First-principles data

Q: What does r2SCAN+D3(BJ) give for AlGa3TiO8 (space group Cm) (at 15 GPa)?
A: The computed band gap is 3.26 eV.

Task: estimate the HSE result for Zr8AlIn (space group P4/m).
Answer: D(E) averaged from about 0.2 eV below to about 0.2 eV above E_F 0.674 states/eV per atom

Task: estimate the HSEsol result for Cs2NaZnF6 (space group Fm-3m) (at 4 GPa) (remark: without LO-TO splitting).
Answer: ω_max(Γ) 448 cm^-1

Task: estimate the HSE result for As2Ca2CsRb (space group P4mm).
Answer: computed band gap 1.97 eV